Q: What does PET-OMat-S (machine-learned potential) give for Mg<sub>2</sub>Cd<sub>2</sub>S<sub>3</sub>Te [No. 156]?
A: The energy of formation is -0.9 eV/atom.